DFT results

Crystal  System  Functional  Remark  C-Cl distance at the transition state (a bond that the reaction forms) [Å]  Silicon–chlorine separation in the transition state for the bond that breaks [angstrom]  C-Si distance at the transition state (a bond that the reaction breaks, shortest of 3) [Å]  C-Si distance at the transition state (a bond that the reaction breaks, longest of 3) [Å]  Lower bound on the magnitude of the TS imaginary frequency [cm⁻¹]
(100) silicon with a 2×1 dimer reconstruction and every dimer atom singly Cl-terminated  etch step (*Si)2(*SiCl)CCl → the surface without it + CCl2(g) (CCl2 leaving, with its neighbour's Cl; C in place of the reacting Si atom), 1.18 nm² cell  r2SCAN+rVV10  the saddle covers only part of the step  1.86  2.37  1.81  4.01  243